Computed values

Ru substituting for Al at the coincidence interface of Al-terminated θ-CuAl2(001) with two sheets of graphene, 1 solute per 1.08 nm², 3:20 surface-cell coincidence, twist 15°, graphene strain 3.5% and -0.4% by RPBE+D4 (remark: not checked against measurements; an idealized interface, with no sites tried inside the graphene; its dispersion energy is unsure; its electronic state is unsure) => segregation energy from a substitutional site in bulk CuAl2 (negative if bound) (most stable site) -0.11 eV
antipolar Pbca-Hf0.75Zr0.25O2 with 6.25% of the host cations replaced by germanium, no applied stress, one SQS realization with cell contents Hf23Zr7Ge2O64 by HSE06 on r2SCAN+rVV10 geometries (remark: not checked against measurements) => energy relative to the polar Pca21 phase 18.4 meV per formula unit
*CH2CHCC → *CHCHCC + *H on the Si/Ti-terminated Ti5Si3(0001) facet by RPBE//rev-vdW-DF2 (remark: the program warned about an electronic state) => activation barrier from the adsorbed reactant 1.17 eV
amorphous multicomponent oxide with In, Ga and Zn cations in a mole ratio of 2:1:2, O atom (bonded to 1 In, 1 Ga and 1 Zn; 2.78 Å from the defect) at an O vacancy holding two H (charge 0; as two H on metals; the missing O was bonded to 2 In and 1 Zn; nearest metals Zn at 2.0 Å, In at 2.1 Å, Zn at 2.9 Å, In at 3.1 Å and Zn at 3.4 Å) by LAK on r2SCAN geometries (remark: such values missed their lab check; a learned potential made the glass; includes a lasting rearrangement of the glass) => quadrupole coupling C_Q of ¹⁷O 3.73 MHz